## Li5NBr2 in No. 123
r²SCAN+rVV10 results
theoretical density: 2.18 g/cm^3
energy relative to the most stable decomposition products: 149 meV atom⁻¹
cohesive energy per atom: 2.95 eV/atom

## Li7Mn5As6 in C222
GGA-PBE results
net magnetization: 0.00 μB/atom

## WScO3 in No. 161
r²SCAN+U results
computed lowest direct bandgap: 2.95 eV

## Co5Ba5O14 in No. 164
r²SCAN+U results
V/N: 13.8 Å^3/atom

## laitakarite (Bi4Se3)
HSE results
computed energy band gap: 0.00 eV

## HfCuKS3 in No. 63, gap: HSE06, wavelength: 589, thickness: 500
r²SCAN with independent particles and HSE06's gap results
polarization anisotropy of the absorption onset: 0.82 eV
α(589 nm): 1.91 per μm
photovoltaic efficiency limit for an absorber thickness of 500 nm: 24.7 %
ion-clamped dielectric constant within the independent-particle approximation (IPA): 6.46

## Rb3BiSe3 in P213
HSEsol results
V/N: 36.9 Å^3/atom

## Cu2Mn in No. 227
GGA-PBE results
max. atomic moment: 3.81 μ_B
magnetization: 0.00 T
abs((N_↑ − N_↓)/(N_↑ + N_↓)) at E_F: 0.0 %
lowest energy among non-FM spin configurations, referenced to FM: -238 meV per magnetic atom

## CuU3Sb5 in No. 193
r²SCAN+rVV10 results
max. atomic moment: 2.42 μ_B
magnetization: 0.12 T
abs((N_↑ − N_↓)/(N_↑ + N_↓)) at E_F: 13 %
lowest energy among non-FM spin configurations, referenced to FM: -7 meV per magnetic atom

## PbFCl-type BiOBr
rev-vdW-DF2 results
ΔH_f: -1.22 eV/atom
experimental value: formation enthalpy -297 kJ/mol

## BeBaGe2S6 in No. 5
r²SCANh results
ΔH_f: -0.98 eV/atom

## Pt2ScB in No. 180
GGA-PBE results
computed energy band gap: 0.00 eV

## NH4HPCl3 in No. 2
r²SCAN+D4 results
ΔH_f: -0.62 eV/atom

## Pd3Se2S4 in C2/c
HSE results
computed energy band gap: 1.76 eV

## MnFe2TcO6 in Pc, element: Tc
PBEsol+U+V (U and V by linear response) results
E_g (PBEsol+U+V): 2.60 eV

## KSbSe2 in No. 6
r²SCAN+rVV10 results
ΔH_f: -0.76 eV/atom